Task: estimate the DD-PBE0 on HSE06 geometries result for a vacancy of O next to interstitial H in monoclinic HfO2 (P21/c) (charge -2, spin 1/2, on the O site with 4 Hf at a mean 2.20 Å, about C1 symmetry, nucleus: Hf with 1 H at 1.96 Å and 6 O at 2.10 to 2.31 Å, 3.22 Å from the atom with the most spin) (remark: hardly checked against measurements for such a metal; the orbital term is left out, and may be large; the isotropic part lacks core polarization).
Answer: Hf-177 isotropic HFCC 11.1 MHz and axial part (A∥ − A_iso)/2 of the ¹⁷⁷Hf hyperfine tensor 5.61 MHz